DFT-PBEsol gives Mn in fcc Cu: grain-boundary diffusion, Σ9 (221)[1-10] symmetric tilt (remark: the same calculation in r2SCAN missed its lab check) an energy of the segregated solute minus that at its most stable site in bulk Cu of -0.04 eV.